crystal & functional & shortest bond from adsorbate O to surface Rh [Å] & shortest bond from adsorbate C to surface Rh [Å] & shortest bond from adsorbate H to surface Rh [Å] & O-C bond length within the adsorbate [Å] & longest C-C bond length within the adsorbate [Å] \\
\hline
cyclo[CCHCH(O)CHCHCH] adsorbed on Rh(211) & rev-vdW-DF2 & 1.97 & 2.02 & 1.96 & 1.41 & 1.54 \\